## monoclinic BiAlO₃ (space group P2₁/c, no. 14)
r²SCAN+rVV10 results
shear modulus: 40 GPa
Young's modulus: 99 GPa